Computed values

Nb8Ni3Pt [C2/m] was studied in MS-PBEl, where its density of states within about 0.4 eV of the Fermi energy equals 0.833 states/eV per atom.